{"compound": "InGa₇N₈ (indium gallium nitride)", "space_group": "Cm", "system": "Mg substituting for Ga (Mg_{Ga}), site 2a at 0.09 0 0.67", "method": "r²SCAN with HSE06 band edges", "remark": "further charges may be stable", "unpaired-spin count for q = 0": 1, "unpaired-spin count for q = -1": 0.00}
{"compound": "CuGaSeS", "space_group": "Cc", "system": "(110)-oriented surface, Cu-terminated, with Se and Cu beneath, from the bulk band edges", "method": "r2SCAN", "electron affinity χ [eV]": 4.20}
{"compound": "Cr₂IrB₂ (chromium iridium boride)", "space_group": "Pnnm", "system": "(221)-oriented surface, Cr₂B₂-terminated, with Ir beneath", "method": "r2SCAN", "surface energy γ [J/m2]": 2.47}
{"compound": "KAlH₄P₄O₁₄", "space_group": "P-1", "system": "(010)-oriented surface, terminated by a half-occupied layer of KH₂, with O beneath", "method": "r²SCAN+rVV10", "isotropic surface stress f (tensile positive) [N/m]": 0.1}